With WC, we obtain for Hf8Al4CN3 (P-3m1, #164) a density of states N(E) averaged over approximately EF ± 0.4 eV of 0.340 states/eV per atom.
With GGA-PBE, we obtain for intermetallic Ir3Cu4Al5 (Cmm2, #35) a volume of 14 Å³ per atom.
With GGA-PBE, we obtain for tetragonal tungsten disilicide (I4/mmm, #139) (biaxial ε∥ = -2.4%, (001) plane) a density of states N(E) averaged over approximately EF ± 0.2 eV of 0.109 states/eV per atom, a ΔE vs. the undeformed cell of 26.33 meV/atom and an average in-plane stress (σxx + σyy)/2 (tensile > 0) of -13.29 GPa.
Calculations on InAlN2 (R-3m) (+1% biaxial strain in the (0001) plane, other dimensions held) with GGA-PBEsol yield an average nearest-neighbor distance of 2.155 angstrom, a shortest N–neighbor distance in the first coordination shell of 2.106 angstrom and a longest N–X distance (X = first-shell neighbor) of 2.301 angstrom.
With DFT-LDA, we obtain for Li2TaSbO6 (R3, #146) (biaxial ε∥ = -1%, (0001) plane) a ΔE vs. the undeformed cell of 1.907 meV/atom and an average in-plane stress (σxx + σyy)/2 (tensile > 0) of -2.631 GPa.
With MACE-MPA-0 (machine-learned potential), we obtain for Ni3TeO6-type ScMn2SbO6 (remark: not the ground state) a volume of 12 Å³ per atom.
Calculations on Mg3SSeTe (P3m1, #156) (uniaxial strain ε = +0.5% along [11-20]) with HSE06@PBE yield a computed Eg of 2.2 eV.
Calculations on Ba2CaWS6 (barium calcium tungsten sulfide) (I4/m, #87) with GW (G0W0 from PBEsol) yield a computed smallest direct gap of 0.986 eV.
With GGA-PBEsol, we obtain for AgPd6AuSn4 (C2/m) a volume of 17 Å³ per atom.
Calculations on Be12V (I4/mmm) (+0.5% biaxial strain in the (001) plane) with DFT-LDA yield a net magnetic moment μ of 0.0 μB/atom.
Calculations on lithium indium telluride (LiInTe2) (P3m1, #156) with LAK yield a volume of 35 Å³ per atom.
With PET-OMat-S (machine-learned potential), we obtain for ZrSiC2 (P63mc, #186) a bulk modulus B of 153 GPa.
Calculations on Cu8O2SeS (F-43m, #216) (biaxial ε∥ = -2%, (001) plane) with GGA-PBEsol yield a mass density of 5.546 g cm⁻³, an average nearest-neighbor distance of 1.888 angstrom, a shortest O–neighbor distance in the first coordination shell of 1.808 angstrom, a longest O–X distance (X = first-shell neighbor) of 1.861 angstrom and an εzz (z normal to the (001) plane) of 3.707 %.
With GGA-PBEsol, we obtain for BaFe2HfO6 (barium iron hafnium oxide) (P4/mmm, #123) (keeping the BaAl2HfO6 lattice) a density of states N(E) averaged over approximately EF ± 0.2 eV of 0.533 states/eV per atom, an electron spin polarization in an energy window around EF of -59.37 % and a largest single-site spin moment (m_max) of 1.984 Bohr magnetons.
With r2SCAN meta-GGA, we obtain for Ag2Tl3MnF9 (Pmc21) a largest single-site spin moment (m_max) of 2.930 Bohr magnetons.
Calculations on V4Ir7Ge6 (vanadium iridium germanide) (Im-3m, #229) with GGA-PBE yield a largest single-site spin moment (m_max) of 1.810 Bohr magnetons.